Calculated properties

PBEsol on rescaled r²SCAN geometries gives Cl trapped at a vacancy of C in TaC in Fm-3m (Cl next to 6 Ta and 12 C) (remark: not checked against measurements; the small cell strains the interstitial, raising its energy) a binding energy Eb between the vacancy and the Cl interstitial (zero-point vibrations omitted, positive if binding is favourable) of 5.53 eV and a vacancy trap binding energy for the chlorine interstitial (attraction positive, r2SCAN ZPVE included) of 5.53 eV.

RPBE on rescaled r²SCAN geometries gives the bound Cl–vacancy pair, with the vacancy on the Os site, in cubic OsAl in Pm-3m (Cl coordination: 8 Al + 5 Os) (remark: not checked against measurements) a binding energy Eb between the vacancy and the Cl interstitial (zero-point vibrations omitted, positive if binding is favourable) of 4.33 eV and a vacancy trap binding energy for the chlorine interstitial (attraction positive, r2SCAN ZPVE included) of 4.37 eV.

RPBE on rescaled r²SCAN geometries gives Cl trapped at a vacancy of Pt in PtAl2 in Fm-3m (Cl next to 8 Al) (remark: not checked against measurements; a lower, broken-up form of the interstitial isn't counted) a binding energy Eb between the vacancy and the Cl interstitial (zero-point vibrations omitted, positive if binding is favourable) of 3.76 eV and a vacancy trap binding energy for the chlorine interstitial (attraction positive, r2SCAN ZPVE included) of 3.77 eV.

r²SCAN+rVV10 on rescaled r²SCAN geometries predicts that Cl trapped at a vacancy of Sc in ScAl in Pm-3m (Cl next to 1 Al and 4 Sc, one Al atom moved from its own site to a site of Sc) (remark: not checked against measurements) has a binding energy Eb between the vacancy and the Cl interstitial (zero-point vibrations omitted, positive if binding is favourable) of 1.11 eV and a vacancy trap binding energy for the chlorine interstitial (attraction positive, r2SCAN ZPVE included) of 1.12 eV.

RPBE on rescaled r²SCAN geometries gives the bound Cl–vacancy pair, with the vacancy on the Al site, in cubic RhAl in Pm-3m (Cl coordination: 8 Rh + 6 Al) (remark: not checked against measurements; the small cell strains the interstitial, raising its energy) a binding energy Eb between the vacancy and the Cl interstitial (zero-point vibrations omitted, positive if binding is favourable) of 4.05 eV and a vacancy trap binding energy for the chlorine interstitial (attraction positive, r2SCAN ZPVE included) of 4.09 eV.

r²SCAN predicts that one chlorine atom captured by a single vacancy in cubic Rh in Fm-3m (Cl at a site neighboring 12 Rh) (remark: not checked against measurements; the small cell strains the interstitial, raising its energy) has a binding energy Eb between the vacancy and the Cl interstitial (zero-point vibrations omitted, positive if binding is favourable) of 4.38 eV and an interstitial Cl–vacancy binding energy including zero-point energy (positive = attractive) of 4.43 eV.

RPBE on rescaled r²SCAN geometries predicts that Cl trapped at a vacancy in Mo in Im-3m (Cl next to 9 Mo) (remark: not checked against measurements) has a binding energy Eb between the vacancy and the Cl interstitial (zero-point vibrations omitted, positive if binding is favourable) of 5.72 eV and a vacancy trap binding energy for the chlorine interstitial (attraction positive, r2SCAN ZPVE included) of 5.76 eV.

r²SCAN gives the bound Cl–vacancy pair, with the vacancy on the Au site, in cubic AuAl2 in Fm-3m (Cl at a site neighboring 8 Al) (remark: not checked against measurements) a binding energy Eb between the vacancy and the Cl interstitial (zero-point vibrations omitted, positive if binding is favourable) of 2.90 eV.

RPBE on rescaled r²SCAN geometries gives one chlorine atom captured by a single vacancy in cubic W in Im-3m (Cl at a site neighboring 9 W) (remark: not checked against measurements) a binding energy Eb between the vacancy and the Cl interstitial (zero-point vibrations omitted, positive if binding is favourable) of 7.00 eV and a vacancy trap binding energy for the chlorine interstitial (attraction positive, r2SCAN ZPVE included) of 7.05 eV.

r²SCAN gives Cl trapped at a vacancy of Ta in TaN in P-62m (the lowest of the inequivalent Ta sites, Cl next to 1 Ta and 6 N) (remark: not checked against measurements; the small cell strains the interstitial, raising its energy; includes the vacancy's move to another kind of site) a binding energy Eb between the vacancy and the Cl interstitial (zero-point vibrations omitted, positive if binding is favourable) of 3.65 eV and an interstitial Cl–vacancy binding energy including zero-point energy (positive = attractive) of 3.67 eV.

r²SCAN gives the bound Cl–vacancy pair, with the vacancy on the N site, in cubic ZrN in Fm-3m (Cl coordination: 6 Zr + 12 N) (remark: not checked against measurements; the small cell strains the interstitial, raising its energy) a binding energy Eb between the vacancy and the Cl interstitial (zero-point vibrations omitted, positive if binding is favourable) of 5.52 eV and an interstitial Cl–vacancy binding energy including zero-point energy (positive = attractive) of 5.52 eV.

r²SCAN gives the bound Cl–vacancy pair, with the vacancy on the Ru site, in tetragonal Ru2Al3 in I4/mmm (Cl coordinated by 4 Ru and 5 Al, one Al displaced from its lattice site onto the Ru sublattice) (remark: not checked against measurements) a binding energy Eb between the vacancy and the Cl interstitial (zero-point vibrations omitted, positive if binding is favourable) of 3.02 eV and an interstitial Cl–vacancy binding energy including zero-point energy (positive = attractive) of 3.03 eV.

r²SCAN+rVV10 on rescaled r²SCAN geometries gives the bound Cl–vacancy pair, with the vacancy on the Al site, in cubic Ni3Al in Pm-3m (Cl at a site neighboring 12 Ni) (remark: not checked against measurements; run without spin, though r2SCAN would give the crystal moments; the small cell strains the interstitial, raising its energy) a binding energy Eb between the vacancy and the Cl interstitial (zero-point vibrations omitted, positive if binding is favourable) of 3.94 eV and a vacancy trap binding energy for the chlorine interstitial (attraction positive, r2SCAN ZPVE included) of 3.99 eV.

RPBE gives one chlorine atom captured by a single vacancy in cubic Ni in Fm-3m (FM, Cl coordinated by 12 Ni) (remark: not checked against measurements) a binding energy Eb between the vacancy and the Cl interstitial (zero-point vibrations omitted, positive if binding is favourable) of 3.51 eV and an interstitial Cl–vacancy binding energy including zero-point energy (positive = attractive) of 3.56 eV.

r²SCAN+rVV10 on rescaled r²SCAN geometries predicts that Cl trapped at a vacancy of Cu in CuAl2 in I4/mcm (Cl next to 4 Al and 2 Cu, one Al atom moved from its own site to a site of Cu) (remark: not checked against measurements) has a binding energy Eb between the vacancy and the Cl interstitial (zero-point vibrations omitted, positive if binding is favourable) of 0.72 eV and a vacancy trap binding energy for the chlorine interstitial (attraction positive, r2SCAN ZPVE included) of 0.72 eV.

PBEsol on rescaled r²SCAN geometries gives Cl trapped at a vacancy in Ru in P63/mmc (Cl next to 9 Ru) (remark: not checked against measurements; the small cell strains the interstitial, raising its energy) a binding energy Eb between the vacancy and the Cl interstitial (zero-point vibrations omitted, positive if binding is favourable) of 6.23 eV and a vacancy trap binding energy for the chlorine interstitial (attraction positive, r2SCAN ZPVE included) of 6.27 eV.